Calculated properties

## free-standing (001) slab of tetragonal (P42/nmc) Hf0.5Zr0.5O2 with 6 cation layers, 3.6 x 3.6 x 5.2 Å reference cell for hkl, interleaved Hf and Zr planes, top and bottom surfaces each with 4 H2O adsorbed per 26 Å² cell
LDA on r2SCAN+rVV10 geometries results
remark: not checked against measurements; the film left that phase as it relaxed, and what it became depends on the search
surface excess energy per unit area relative to the parent crystal and gaseous H2O at 0 K, averaged over both sides: -1.986 J m⁻²
formation energy relative to monoclinic P21/c bulk and gas-phase H2O at 0 K: -445.2 meV per cation